First-principles data

compound & system & method & remark & bond length O-Si [Å] & bond length O-Hf (to the adsorbate) [Å] \\
\hline
(101)-oriented α-cristobalite SiO2 with a single-silanol surface concentration of 4.9 × 10¹⁴ cm⁻² & surface O atom (bonded to Si, and to Hf of the adsorbate; 0.4 Å below the adsorbate-free surface's top heavy atom) beside the adsorbed product of the step Hf-O-H* + AlMe3 → Hf-O-AlMe2* + CH4 (earlier: HfCl4 binds at O-H and loses Cl as HCl, then H2O replaces the grafted group's Cl with OH, releasing HCl (three times)), at a coverage of 0.61/nm² & r²SCAN+rVV10 & the product may have lower forms & 1.61 & 1.93 \\